Computed values

compound & functional & calculated smallest direct gap [eV] & expt. \\
\hline
wurtzite CdO & r2SCAN & 0.180 & CdO (Fm-3m): smallest direct gap = 2.3 eV (approximate) \\